Calculated properties

We ran GW (G0W0@r²SCAN) on ScAl4Sb5 (space group I-4) and found that its calculated electronic band gap is 2.02 eV.